Relaxed structures from a DFT study of interstitial H near the interface of amorphous SiO2 on β-Ga2O3(010)

They can include metastable forms and reference structures, such as a clean host or a free molecule. Learned potentials proposed many of the starting structures, and made any amorphous part.

A periodic cell (Ga64HO176Si40, charge -1), relaxed in r2SCAN:
281
Lattice="12.2476 0 0 -2.7362 11.2917 0 0 0 24.9266" pbc="T T T"
O 9.905 2.658 0.41
O 8.744 5.095 0.405
Ga 9.84 6.656 0.512
O 7.656 10.497 0.532
Ga 6.732 5.089 0.577
Ga 4.077 0.904 0.682
Ga 0.37 4.397 0.707
O 6.089 1.346 0.819
O 5.292 4.098 0.795
O 4.603 7.068 0.784
O 8.437 8.047 0.792
O 3.967 9.634 0.788
O 1.109 6.132 0.89
O 0.544 8.83 1.026
Ga 5.575 10.363 0.984
Ga 0.56 0.045 1.062
O 2.206 0.767 1.078
Ga 2.857 6.473 1.21
O -1.03 4.33 2.125
O -1.525 6.934 2.107
Ga 0.41 7.466 2.236
Ga 2.882 9.584 2.217
O -2.249 9.862 2.2
O 1.365 3.713 2.288
Ga 4.476 3.867 2.338
O 6.89 5.909 2.322
O 1.78 11.008 2.35
O -0.021 1.266 2.385
Ga 7.059 1.538 2.405
O 7.782 3.242 2.396
Ga 9.662 3.403 2.39
Ga 5.615 7.219 2.433
O 6.328 8.946 2.36
O 8.355 0.215 2.486
Ga 1.866 1.957 2.49
O 3.782 2.179 2.511
O 3.408 5.345 2.532
O 2.435 7.769 2.53
Ga 8.278 9.081 2.479
Ga 0.221 4.374 3.56
Ga 9.856 6.573 3.723
Ga -1.078 9.974 3.7
Ga 11.195 0.91 3.828
O 9.954 2.26 3.849
Ga 7.217 4.607 3.812
O 9.178 4.845 3.833
O 0.868 6.107 3.849
O 0.05 8.551 3.81
O 3.952 9.695 3.832
O 2.271 0.43 3.905
Ga 4.278 0.724 3.892
O 6.115 1.317 3.945
O 5.42 4.015 3.948
O 8.583 7.901 3.872
Ga 5.779 10.238 3.93
O 7.809 10.447 3.879
Ga 2.894 6.384 4.027
O 4.737 7.041 4.011
H 1.591 2.813 4.301
O -0.622 3.999 5.182
Ga 9.726 3.475 5.338
O -1.455 6.721 5.311
Ga 0.366 7.369 5.341
O -2.053 9.713 5.301
O -0.072 1.065 5.386
Ga 7.139 1.463 5.45
Ga 1.784 1.655 5.415
O 7.742 3.211 5.397
O 7.016 5.732 5.41
O 2.359 7.643 5.446
O 6.354 8.872 5.412
Ga 8.355 9.123 5.385
Ga 2.978 9.41 5.351
O 1.725 10.745 5.408
O 8.352 0.088 5.46
O 3.805 1.975 5.462
Ga 4.399 3.75 5.466
O 3.136 5.102 5.459
Ga 5.796 7.088 5.497
Ga 0.348 4.221 6.742
O 9.972 2.22 6.814
O 9.25 4.729 6.835
Ga 9.778 6.51 6.837
O 8.572 7.892 6.843
Ga -1.063 9.861 6.85
O 2.286 0.344 6.923
Ga 4.279 0.619 6.931
Ga 11.183 0.863 6.901
O 1.554 2.859 6.903
Ga 7.226 4.487 6.886
O 0.897 5.987 6.896
O 0.12 8.47 6.918
O 3.959 9.562 6.919
Ga 5.81 10.134 6.913
O 7.835 10.398 6.918
O 6.102 1.189 6.951
O 5.375 3.923 7.025
Ga 2.909 6.259 6.987
O 4.773 6.851 7.006
Ga 1.783 1.657 8.341
Ga 9.755 3.346 8.316
O -0.662 3.955 8.274
O 8.323 0.038 8.436
O -0.025 0.974 8.422
O 7.745 3.087 8.357
O 7.111 5.673 8.421
O -1.499 6.636 8.404
Ga 0.348 7.222 8.43
O 2.341 7.573 8.439
O 6.325 8.807 8.422
Ga 8.332 9.069 8.35
Ga 2.942 9.34 8.444
O -2.063 9.619 8.39
Ga 7.064 1.368 8.495
O 3.765 1.966 8.511
O 3.137 5.063 8.493
Ga 5.826 6.993 8.533
O 1.716 10.714 8.497
Ga 4.433 3.757 8.643
O 10.085 2.089 9.832
O 1.445 2.752 9.848
Ga 0.28 4.16 9.817
O 9.337 4.559 9.773
O 8.512 7.788 9.773
Ga 7.368 4.356 9.898
O 0.879 5.883 9.942
Ga 9.72 6.385 9.907
Ga -1.083 9.689 9.942
Ga 5.786 10.117 9.866
O 7.811 10.339 9.912
O 2.259 0.175 9.983
Ga 4.207 0.652 9.996
Ga 11.253 0.731 9.967
O 6.027 1.187 10.02
Ga 2.885 6.284 9.981
O 4.782 6.88 10.024
O -0.064 8.211 10.032
O 3.93 9.595 9.974
O 5.517 4.102 10.116
Ga 1.76 1.612 11.291
O 7.863 3.095 11.258
Ga 9.737 3.186 11.304
O 2.374 7.536 11.342
Ga 8.116 8.753 11.305
O 3.606 1.834 11.433
O -0.637 3.8 11.421
O 3.472 5.062 11.367
Ga 5.305 5.738 11.385
O 7.241 5.712 11.416
O 9.912 9.56 11.398
O 8.169 0.108 11.492
O 6.28 9.121 11.513
O 0.051 0.805 11.623
Ga 6.999 1.543 11.564
Ga 0.573 7.131 11.649
Ga 3.057 9.192 11.573
O 9.862 6.165 11.718
O 1.601 10.368 11.8
Ga 3.456 3.491 12.167
Si 8.422 6.247 12.496
Si -2.253 10.742 12.504
O 1.652 3.134 12.567
Si 5.549 10.153 12.579
O -0.047 8.474 12.736
Si 0.305 4.107 12.775
O 0.598 5.658 12.781
O 8.138 7.78 12.845
O 9.826 2.278 12.888
O -0.71 11.049 12.886
O 5.913 1.512 12.986
O 4.131 9.56 12.984
Si 0.543 9.928 12.986
O 5.087 6.258 13.146
O 4.603 3.732 13.712
O 9.036 10.408 13.715
O 8.513 5.314 13.81
O 6.428 10.623 13.827
O -0.384 3.44 14.074
Si 5.743 2.527 14.18
Si 10.531 2.534 14.299
Si 4.54 5.366 14.328
O 7.1 3.269 14.536
O 1.076 9.981 14.517
Si 7.784 10.847 14.662
O 2.995 5.504 14.824
O 10.796 1.099 15.03
Si 8.298 4.246 14.994
O 9.602 3.38 15.309
O 5.103 1.807 15.45
O 5.52 5.39 15.582
O 1.302 7.488 15.606
Si 1.265 9.108 15.865
O 7.69 9.892 15.944
Si 2.326 6.308 16.084
O 7.925 4.941 16.397
O 7.043 7.368 16.38
O 2.678 9.534 16.522
O 5.196 9.215 16.616
Si 6.625 5.85 16.665
O 3.599 7.076 16.753
Si 6.762 8.889 16.799
Si 4.651 1.991 16.975
O 0.148 9.481 16.976
O 3.135 1.445 17.054
O 1.613 5.261 17.124
Si 3.823 8.626 17.197
O 4.703 3.551 17.417
O 5.612 1.169 17.983
O 6.101 5.587 18.178
O 0.818 1.863 18.276
O 10.549 2.165 18.409
O 7.05 9.007 18.367
O 8.766 10.967 18.389
Si 2.338 1.376 18.459
O 8 2.014 18.569
Si -0.005 9.671 18.582
Si 5.263 4.324 18.745
Si 1.075 5.466 18.67
O -0.535 5.391 18.784
O 3.716 8.601 18.817
Si 11.742 1.2 18.893
O 1.591 6.96 18.971
O -1.142 8.634 19.036
O -0.47 11.156 18.972
Si 6.534 1.733 19.196
Si 9.29 2.67 19.284
Si 7.87 9.976 19.331
O 9.4 4.271 19.422
O 1.352 9.454 19.435
O 3.108 2.328 19.5
O 6.066 3.232 19.631
Si 2.361 8.206 19.63
O 4.077 4.806 19.72
O 1.592 4.424 19.807
Si 10.554 5.291 19.924
O 9.779 6.686 20.086
Si 2.98 3.739 20.3
Si 10.146 8.234 20.257
O 8.787 9.069 20.274
O 6.899 10.833 20.292
O 6.463 0.698 20.418
O 11.695 1.087 20.525
O 9.319 2.092 20.797
Si 10.206 0.794 21.192
O 2.646 7.817 21.151
O -0.995 4.952 21.358
O -1.385 8.548 21.663
Si 5.741 0.369 21.842
O 4.224 0.902 21.793
O 3.21 3.379 21.852
O 3.235 10.095 22.167
Si 2.891 8.568 22.561
O 10.104 0.453 22.719
Si 3.384 1.959 22.733
O -0.399 2.792 22.703
O 1.854 1.367 22.795
Si 11.1 4.232 22.8
O 9.491 3.924 22.948
O 6.511 1.228 22.962
O 4.143 7.734 23.215
Si -1.845 8.661 23.198
O 8.859 9.251 23.365
O 1.58 8.409 23.494
Si 0.715 2.09 23.662
O 10.377 7.207 23.846
O -0.825 9.662 23.94
O 6.399 6.243 24.078
O 4.008 2.162 24.176
O -0.813 4.899 24.231
Si 5.332 7.421 24.239
O 6.261 8.8 24.307
Ga 10.193 0.932 24.44
Si 7.009 1.559 24.419
O 7.5 3.128 24.386
O -0.148 0.911 24.492
Si 9.01 3.719 24.452
Si 0.727 9.427 24.485
O 1.533 10.786 24.456
Si 7.847 9.085 24.589
O 8.318 0.606 24.734
O 1.301 3.173 24.66

A periodic cell (Ga64HO176Si40, net moment 1 μB), relaxed in r2SCAN:
281
Lattice="12.2476 0 0 -2.7362 11.2917 0 0 0 24.9266" pbc="T T T"
O 9.896 2.657 0.412
O 8.754 5.121 0.399
Ga 6.683 4.993 0.511
Ga 9.839 6.676 0.515
O 7.615 10.499 0.506
O 5.136 4.094 0.704
Ga 0.374 4.401 0.69
O 4.59 7.081 0.769
O 8.429 8.05 0.786
O 3.943 9.681 0.779
Ga 4.089 0.868 0.915
O 6.068 1.383 0.855
O 1.1 6.149 0.865
O 0.555 8.89 1.01
Ga 5.579 10.363 0.984
Ga 0.552 0.059 1.081
O 2.196 0.788 1.104
Ga 2.851 6.47 1.194
O -1.033 4.336 2.105
O -1.515 6.95 2.105
Ga 0.411 7.493 2.216
O -2.258 9.86 2.193
O 1.36 3.71 2.271
Ga 4.447 3.86 2.332
O 6.814 5.813 2.256
O 6.319 8.926 2.342
Ga 2.92 9.56 2.254
O -0.033 1.266 2.405
Ga 7.074 1.522 2.446
O 7.768 3.232 2.383
Ga 9.656 3.414 2.395
Ga 5.619 7.191 2.41
O 1.795 10.974 2.417
O 8.353 0.194 2.496
O 3.791 2.149 2.497
O 3.398 5.342 2.517
O 2.43 7.766 2.512
Ga 8.271 9.072 2.479
Ga 1.839 1.953 2.557
Ga 0.21 4.389 3.539
Ga 9.861 6.568 3.718
Ga -1.092 9.954 3.706
Ga 11.174 0.902 3.841
O 9.938 2.255 3.842
Ga 7.207 4.58 3.808
O 9.17 4.841 3.807
O 0.875 6.108 3.834
O 0.057 8.548 3.8
O 2.282 0.399 3.918
O 5.404 3.981 3.923
O 8.568 7.879 3.859
O 3.959 9.677 3.854
Ga 5.786 10.217 3.949
O 7.803 10.432 3.871
Ga 4.288 0.69 3.975
O 6.119 1.292 3.973
Ga 2.895 6.371 4.026
O 4.741 7.024 3.99
H 1.614 2.752 4.27
O -0.611 3.98 5.161
Ga 9.728 3.464 5.341
O -1.453 6.707 5.302
Ga 0.37 7.353 5.339
O -2.061 9.691 5.3
O -0.077 1.048 5.385
Ga 1.782 1.616 5.437
O 7.738 3.2 5.384
O 3.138 5.084 5.446
O 7.001 5.709 5.387
O 2.364 7.627 5.436
O 6.352 8.856 5.405
Ga 8.349 9.102 5.391
Ga 2.985 9.389 5.38
O 8.359 0.074 5.47
Ga 7.147 1.449 5.48
O 3.804 1.955 5.466
Ga 4.4 3.733 5.465
Ga 5.789 7.073 5.487
O 1.732 10.722 5.452
Ga 0.35 4.205 6.734
O 9.973 2.208 6.807
O 9.251 4.718 6.817
Ga 9.783 6.497 6.835
O 8.57 7.873 6.84
O 2.286 0.322 6.926
Ga 11.182 0.848 6.908
O 1.554 2.837 6.895
Ga 7.226 4.476 6.885
O 0.9 5.97 6.88
O 0.122 8.452 6.91
O 3.967 9.546 6.935
Ga -1.065 9.838 6.853
Ga 5.815 10.122 6.931
O 7.836 10.382 6.913
Ga 4.282 0.604 6.983
O 6.105 1.173 6.971
O 5.376 3.905 7.017
Ga 2.91 6.236 6.989
O 4.771 6.835 6.996
O 7.748 3.076 8.348
Ga 9.756 3.331 8.317
O -0.661 3.942 8.263
O 8.33 0.032 8.445
O -0.024 0.961 8.423
Ga 1.786 1.639 8.353
O 7.112 5.664 8.408
O -1.495 6.623 8.399
Ga 0.351 7.206 8.431
O 2.343 7.555 8.431
O 6.327 8.796 8.419
Ga 8.333 9.053 8.355
O -2.064 9.602 8.389
Ga 7.067 1.358 8.518
O 3.768 1.941 8.513
O 3.14 5.042 8.487
Ga 5.825 6.981 8.527
Ga 2.947 9.319 8.46
O 1.716 10.688 8.524
Ga 4.436 3.735 8.644
O 10.088 2.082 9.83
O 1.444 2.746 9.845
Ga 0.277 4.151 9.811
O 9.337 4.552 9.763
O 8.514 7.777 9.775
Ga 7.372 4.35 9.896
O 0.884 5.872 9.929
Ga 9.725 6.376 9.906
Ga -1.086 9.68 9.944
Ga 5.794 10.111 9.876
O 7.813 10.328 9.909
O 2.254 0.168 9.983
Ga 4.211 0.611 10.045
Ga 11.252 0.721 9.97
O 6.026 1.175 10.036
Ga 2.886 6.265 9.981
O 4.782 6.866 10.017
O -0.069 8.198 10.029
O 3.941 9.583 9.98
O 5.522 4.093 10.107
O 7.867 3.085 11.249
Ga 1.754 1.613 11.296
Ga 9.739 3.179 11.306
O 2.374 7.533 11.332
Ga 8.119 8.741 11.31
O 3.599 1.831 11.44
O -0.639 3.797 11.416
O 3.478 5.051 11.364
Ga 5.309 5.73 11.384
O 7.244 5.702 11.413
O 9.913 9.554 11.398
O 8.173 0.102 11.5
O 6.285 9.116 11.52
O 0.046 0.8 11.621
Ga 7.003 1.537 11.577
Ga 0.574 7.134 11.646
Ga 3.066 9.182 11.577
O 9.866 6.153 11.715
O 1.609 10.381 11.775
Ga 3.452 3.486 12.179
Si 8.427 6.236 12.495
Si -2.252 10.739 12.502
O 1.646 3.136 12.566
Si 5.554 10.148 12.588
O -0.03 8.489 12.725
Si 0.299 4.11 12.772
O 0.596 5.662 12.772
O 8.143 7.768 12.847
O 9.825 2.275 12.891
O -0.707 11.057 12.874
O 5.908 1.512 12.993
O 4.133 9.556 12.989
Si 0.552 9.945 12.973
O 5.09 6.252 13.143
O 4.596 3.73 13.722
O 9.042 10.403 13.715
O 8.521 5.304 13.809
O 6.433 10.617 13.835
O -0.391 3.451 14.071
Si 5.742 2.528 14.187
Si 10.53 2.535 14.301
Si 4.539 5.369 14.33
O 7.098 3.273 14.537
O 1.092 10.004 14.5
Si 7.793 10.848 14.665
O 2.994 5.517 14.825
O 10.807 1.1 15.028
Si 8.3 4.243 14.997
O 9.599 3.372 15.316
O 5.112 1.81 15.463
O 5.516 5.393 15.587
O 1.308 7.511 15.598
Si 1.272 9.132 15.851
O 7.706 9.896 15.949
Si 2.33 6.332 16.079
O 7.925 4.945 16.397
O 7.043 7.374 16.374
O 2.683 9.558 16.514
O 5.208 9.235 16.616
Si 6.627 5.858 16.661
O 3.602 7.098 16.751
Si 6.771 8.896 16.799
Si 4.654 2 16.983
O 0.148 9.506 16.958
O 3.136 1.46 17.059
O 1.614 5.294 17.13
Si 3.83 8.65 17.187
O 4.702 3.559 17.43
O 5.605 1.179 18.004
O 6.105 5.602 18.178
O 0.815 1.887 18.273
O 10.55 2.189 18.401
O 7.063 9.006 18.368
O 8.761 10.986 18.38
Si 2.328 1.388 18.454
O 8 2.039 18.556
Si -0.009 9.69 18.563
Si 5.271 4.341 18.747
Si 1.073 5.497 18.671
O -0.535 5.419 18.789
O 3.721 8.63 18.808
Si 11.738 1.218 18.884
O 1.596 6.982 18.999
O -1.129 8.64 19.032
O -0.49 11.168 18.967
Si 6.543 1.759 19.193
Si 9.291 2.693 19.272
Si 7.875 9.989 19.324
O 9.394 4.293 19.415
O 1.355 9.492 19.41
O 3.094 2.329 19.517
O 6.069 3.251 19.642
Si 2.363 8.248 19.617
O 4.082 4.817 19.729
O 1.589 4.445 19.808
Si 10.548 5.31 19.918
O 9.782 6.707 20.104
Si 2.974 3.757 20.281
Si 10.156 8.256 20.256
O 8.804 9.101 20.275
O 6.897 10.843 20.286
O 6.492 0.738 20.434
O 11.691 1.103 20.518
O 9.316 2.107 20.785
Si 10.201 0.806 21.179
O 2.647 7.906 21.151
O -1.009 4.946 21.354
O -1.372 8.569 21.665
O 4.237 0.879 21.798
O 3.208 3.379 21.849
Si 5.789 0.411 21.854
O 3.318 10.157 22.228
Si 3.344 1.939 22.647
Si 2.923 8.626 22.562
O 10.094 0.467 22.711
O -0.405 2.781 22.694
O 1.84 1.35 22.787
Si 11.082 4.217 22.783
O 9.473 3.897 22.945
O 6.48 1.328 22.985
O 4.129 7.732 23.21
Si -1.825 8.695 23.198
O 8.871 9.256 23.37
O 1.604 8.534 23.494
Si 0.704 2.093 23.66
O 10.46 7.263 23.892
O -0.817 9.743 23.912
O 6.355 6.185 24.048
O 4.016 2.077 24.152
O -0.833 4.874 24.222
Si 5.326 7.394 24.218
O 6.266 8.761 24.277
Ga 10.178 0.941 24.429
O -0.152 0.928 24.509
Si 6.994 1.596 24.453
O 7.48 3.186 24.451
Si 9.028 3.744 24.466
Si 0.713 9.505 24.477
O 1.514 10.912 24.485
O 1.334 3.196 24.614
Si 7.839 9.082 24.576
O 8.292 0.635 24.741

A periodic cell (Ga64HO176Si40, charge -1), relaxed in r2SCAN:
281
Lattice="12.2476 0 0 -2.7362 11.2917 0 0 0 24.9266" pbc="T T T"
O 1.159 3.105 0.201
O 8.704 5.097 0.318
O 9.927 2.707 0.446
Ga 2.836 5.679 0.438
Ga 6.713 5.259 0.535
Ga 9.766 6.684 0.493
O 7.886 10.533 0.577
Ga 4.108 0.889 0.686
Ga 0.089 4.508 0.669
O 6.126 1.273 0.821
O 5.473 4.058 0.833
O 4.789 7.141 0.849
O 8.417 8.051 0.789
O 3.918 9.651 0.797
O 0.441 8.843 0.923
O 2.184 0.62 1.01
Ga 5.539 10.311 1.018
Ga -2.24 11.215 1.004
O 0.953 5.926 1.319
O -1.578 6.784 2.081
Ga 0.457 7.502 2.105
O -0.856 4.036 2.243
Ga 2.883 9.488 2.243
O -2.21 9.783 2.226
O -0.024 1.184 2.326
Ga 4.485 3.841 2.283
O 7.003 5.934 2.331
Ga 7.06 1.498 2.409
Ga 1.889 1.74 2.446
O 3.785 2.114 2.354
O 7.806 3.183 2.426
Ga 9.667 3.316 2.434
O 3.226 5.141 2.407
Ga 5.72 7.255 2.396
O 6.383 9.002 2.382
O 1.765 10.922 2.362
O 8.375 0.196 2.51
Ga 8.312 9.069 2.508
O 2.304 7.782 2.634
Ga 3.013 6.441 3.722
Ga 9.857 6.534 3.726
Ga -1.057 9.877 3.715
Ga 11.239 0.866 3.816
Ga 0.16 4.122 3.751
Ga 7.225 4.586 3.76
O 9.214 4.778 3.817
O -0.038 8.349 3.787
O 2.277 0.357 3.904
Ga 4.29 0.649 3.882
O 6.098 1.279 3.943
O 9.984 2.197 3.894
O 1.517 2.908 3.859
O 5.423 3.981 3.905
O 4.805 6.979 3.938
O 8.596 7.874 3.898
O 3.983 9.647 3.852
Ga 5.8 10.227 3.95
O 7.848 10.423 3.926
O 1.025 5.724 4.236
H 1.71 5.288 4.857
O -0.743 3.954 5.345
O -1.446 6.659 5.326
O -2.028 9.679 5.321
O -0.045 1.065 5.383
Ga 1.784 1.664 5.361
O 3.758 1.961 5.394
O 7.724 3.164 5.407
Ga 9.668 3.403 5.391
Ga 4.379 3.739 5.407
O 3.152 5.128 5.399
O 7.026 5.692 5.383
Ga 0.376 7.337 5.399
O 2.357 7.6 5.436
O 6.361 8.84 5.418
Ga 8.369 9.093 5.404
Ga 2.981 9.36 5.353
O 1.718 10.701 5.411
O 8.349 0.063 5.48
Ga 7.117 1.42 5.452
Ga 5.812 7.053 5.467
O 1.546 2.868 6.843
Ga 0.291 4.208 6.84
Ga 9.772 6.462 6.846
O 2.286 0.338 6.92
Ga 4.259 0.585 6.926
Ga 11.19 0.839 6.893
O 6.07 1.166 6.949
O 9.933 2.154 6.864
Ga 7.202 4.46 6.877
O 9.211 4.69 6.87
Ga 2.924 6.28 6.943
O 8.583 7.862 6.86
O 0.119 8.455 6.942
O 3.953 9.54 6.927
Ga -1.058 9.852 6.875
Ga 5.807 10.102 6.922
O 7.848 10.373 6.921
O 5.35 3.898 6.981
O 0.888 5.961 6.952
O 4.787 6.839 6.976
Ga 1.779 1.671 8.308
Ga 9.718 3.299 8.348
O -0.693 3.911 8.35
O 8.307 0.014 8.44
O -0.02 0.974 8.417
O 7.712 3.054 8.369
O 7.086 5.644 8.414
O -1.503 6.602 8.417
O 2.34 7.566 8.441
O 6.327 8.792 8.425
Ga 8.337 9.048 8.361
O -2.061 9.607 8.409
Ga 7.04 1.335 8.495
O 3.75 1.957 8.492
O 3.14 5.068 8.458
Ga 5.821 6.979 8.518
Ga 0.345 7.202 8.457
Ga 2.939 9.33 8.456
O 1.704 10.697 8.501
Ga 4.423 3.753 8.611
O 1.449 2.744 9.837
O 9.309 4.532 9.788
O 8.511 7.77 9.785
O 10.064 2.059 9.865
Ga 0.276 4.146 9.867
Ga 7.342 4.331 9.9
Ga 9.708 6.356 9.915
Ga 5.786 10.105 9.875
O 7.812 10.326 9.909
O 2.26 0.156 9.998
Ga 4.192 0.643 9.993
Ga 11.255 0.718 9.964
O 6.011 1.163 10.026
O 0.881 5.867 9.958
Ga 2.881 6.276 9.961
O 4.775 6.874 10.006
O 3.928 9.586 9.986
Ga -1.083 9.674 9.964
O 5.492 4.084 10.099
O -0.073 8.19 10.051
Ga 1.761 1.601 11.284
O 7.839 3.079 11.272
Ga 9.715 3.173 11.325
O 2.377 7.525 11.339
Ga 8.116 8.736 11.316
O 3.605 1.829 11.431
O 3.461 5.054 11.352
Ga 5.287 5.737 11.374
O 7.218 5.697 11.411
O 9.906 9.547 11.415
O 8.161 0.098 11.504
O -0.647 3.78 11.451
O 6.284 9.118 11.522
O 0.052 0.795 11.624
Ga 6.98 1.523 11.571
Ga 3.055 9.18 11.585
O 9.842 6.13 11.727
Ga 0.583 7.119 11.668
O 1.6 10.353 11.817
Ga 3.457 3.487 12.162
Si 8.399 6.221 12.498
Si -2.256 10.737 12.515
O 1.652 3.125 12.565
Si 5.548 10.145 12.591
Si 0.305 4.093 12.797
O 0.598 5.644 12.796
O -0.046 8.46 12.75
O 9.812 2.285 12.915
O 8.128 7.756 12.852
O -0.713 11.036 12.897
O 5.901 1.51 12.998
O 4.133 9.546 12.995
Si 0.541 9.916 13.002
O 5.064 6.282 13.125
O 4.618 3.753 13.698
O 9.03 10.41 13.726
O 8.473 5.28 13.805
O 6.426 10.614 13.841
O -0.378 3.429 14.097
Si 5.727 2.527 14.19
Si 10.526 2.538 14.321
Si 4.545 5.388 14.317
O 1.07 9.972 14.532
O 7.089 3.235 14.596
Si 7.781 10.852 14.677
O 3.004 5.513 14.828
O 10.791 1.103 15.045
Si 8.285 4.234 15.013
O 9.603 3.39 15.33
O 5.034 1.82 15.438
O 5.544 5.433 15.556
O 1.304 7.486 15.632
Si 1.27 9.108 15.884
O 7.693 9.918 15.973
Si 2.338 6.307 16.096
O 7.928 4.958 16.405
O 7.074 7.397 16.404
O 2.688 9.536 16.526
O 5.197 9.215 16.626
Si 6.635 5.88 16.66
O 3.609 7.076 16.765
Si 6.764 8.913 16.825
Si 4.608 2.025 16.969
O 0.167 9.499 17.002
O 3.089 1.498 17.074
O 1.639 5.245 17.131
Si 3.825 8.627 17.212
O 4.69 3.588 17.398
O 5.565 1.194 17.971
O 6.093 5.622 18.165
O 0.814 1.884 18.342
O 10.528 2.13 18.384
O 7.025 9.052 18.394
Si 2.337 1.405 18.502
O 7.969 2.011 18.507
O 8.794 10.966 18.474
Si 0.002 9.684 18.608
Si 5.257 4.356 18.728
Si 1.086 5.461 18.67
O -0.525 5.361 18.75
O 3.706 8.604 18.829
Si 11.733 1.217 18.936
O 1.577 6.965 18.958
O -1.172 8.671 19.021
O -0.433 11.179 19.002
Si 6.51 1.756 19.167
Si 9.259 2.661 19.226
O 9.387 4.263 19.343
Si 7.863 9.979 19.384
O 3.116 2.357 19.537
O 1.338 9.431 19.484
O 6.071 3.263 19.6
O 4.082 4.84 19.712
Si 2.362 8.186 19.653
O 1.6 4.448 19.835
Si 10.54 5.273 19.861
O 9.778 6.673 20.017
Si 10.131 8.218 20.233
Si 2.998 3.778 20.325
O 8.757 9.027 20.299
O 6.445 0.737 20.399
O 6.908 10.838 20.359
O 11.657 1.174 20.57
O 9.252 2.106 20.748
Si 10.164 0.849 21.21
O 2.677 7.742 21.155
O -1.038 4.923 21.308
O -1.39 8.506 21.636
Si 5.731 0.365 21.817
O 4.247 0.988 21.827
O 3.258 3.449 21.88
O 3.144 10.074 22.034
Si 2.89 8.561 22.541
O 10.071 0.6 22.75
Si 3.46 2.056 22.791
O -0.197 2.95 22.818
Si 11.102 4.254 22.767
O 9.536 3.824 22.943
O 6.574 1.079 22.982
O 1.934 1.512 22.977
O 4.2 7.89 23.236
Si -1.85 8.698 23.162
O 8.847 9.271 23.329
O 1.545 8.433 23.429
O -0.832 9.746 23.838
Si 0.774 2.162 23.855
O 10.387 7.283 23.878
O 6.455 6.391 24.014
O 4.091 2.233 24.235
O -0.879 5.031 24.162
O 7.528 3.022 24.326
Si 5.349 7.534 24.3
Si 7.054 1.47 24.426
Si 8.979 3.688 24.433
O 6.278 8.961 24.388
Si 0.711 9.467 24.408
O 1.547 10.809 24.415
O -0.132 0.927 24.466
Ga 10.228 0.948 24.495
Si 7.889 9.137 24.601
O 8.387 0.556 24.804
